Calculated properties

With HSEsol, we obtain for SnPbSi2Te6 (P312, no. 149) (remark: doubtful: it includes the strain energy of another functional's geometry) an alloy formation enthalpy from the P-31m parent compounds SnSiTe3 and PbSiTe3 of -23.52 meV per atom.